Computed values

Formula, Symmetry, Functional, DOS at the Fermi level [per eV per atom]
ordered Sr0.5Ca0.5IrSi, #99, DFT (r2SCAN), 0.49
Al5PdIrSr, #44, DFT (r2SCAN), 0.40
Zn3Au2Ba, #191, DFT (r2SCAN), 0.45
Rh2In3, Immm, DFT (r2SCAN), 0.38